Calculated properties

PET-OMat-S (machine-learned potential) gives Sc2Pd2Pb (space group P4/mbm, #127) (remark: without LO-TO splitting) a highest-frequency Γ mode without LO–TO splitting of 224 cm⁻¹. DFT (LDA) predicts that ordered Hf0.5Zr0.25Ti0.25N (space group Cmmm, #65) (at 2 GPa) has a DOS near E_F (about ±0.2 eV) of 0.348 states/eV per atom. DFT-PBEsol predicts that Al4GaB7N12 (space group P3m1, #156) has a ΔE_f of -1.0 eV/atom. HSEsol predicts that pyrochlore lanthanum dititanate (+3% biaxial strain in the (110) plane, other dimensions held) has a calculated min. direct gap of 4.141 eV. Measurements on unstrained La2Ti2O7 (monoclinic perovskite, P21) find a band gap of 3.8 eV. DFT-PBEsol gives PbCoOSe (space group Cmcm, #63) a ΔE_f of -0.5 eV/atom. DFT-PBE gives SnPbGe2 (space group R3m, #160) (remark: without LO-TO splitting) a highest-frequency Γ mode without LO–TO splitting of 204 cm⁻¹. vdW-DF-cx gives InN (indium nitride) (+1.5% uniaxial strain along [1-100]) an energy difference ΔE with respect to the unstrained lattice of 1.489 meV/atom and a σ (uniaxial, tension positive) of 2.170 GPa. DFT-PBEsol predicts that AgCuSnSe3 (space group Cm, #8) (+1.5% uniaxial strain along [100], other dimensions held) has a calculated band gap of 0.0 eV. DFT-PBEsol predicts that hexagonal InGaO3 (+3% uniaxial strain along [0001]) has an effective mass of electrons of 0.18 mₑ. DFT-PBE predicts that TaNbCo4 (space group F-43m) (+1% uniaxial strain along [001]) has a volume per atom of 13 Å³/atom. MACE-MPA-0 (machine-learned potential) gives ordered Sr0.5Ca0.5SnO3 (space group I-42m, #121) a wavenumber of the lowest-lying optical phonon at the Brillouin zone centre (negative if imaginary) of -136.8 cm⁻¹. DFT-r2SCAN predicts that α-sodium iridate has a volume per atom of 11 Å³/atom.